Crystal; System; Functional; Remark; Result
clean Ru(0001); "surface Ru atom (bonded to 9 Ru, and to O of the adsorbate; 0.1 Å above the adsorbate-free surface's top heavy atom; one of 3 alike) beside the adsorbed product of the step RuO4 → RuO3* + O*, adsorbed at an areal density of 0.99/nm²"; RPBE ΔSCF on r2SCAN+rVV10 geometries; "its lab check passed, but had no case like this; the product may have lower forms"; "Ru 3d5/2 binding energy (referenced to the Fermi level, calibrated to one measured line) 280.03 eV; ruthenium 3d5/2 core-electron binding energy shift (ΔCEBE) from the same level in the substrate 0.03 eV"
bare RuAl (110) substrate; "surface Ru atom (bonded to 6 Al and 4 Ru, and to F and B of the adsorbate; 0.1 Å above the adsorbate-free surface's top heavy atom; one of 2 alike) beside intact adsorbed BF3, adsorbed at an areal density of 1.00/nm²"; r2SCAN ΔSCF on r2SCAN+rVV10 geometries; "its lab check passed, but had no case like this; its calibration, in a metal, may not carry over"; Ru 3d5/2 binding energy (referenced to the Fermi level, calibrated to one measured line) 278.69 eV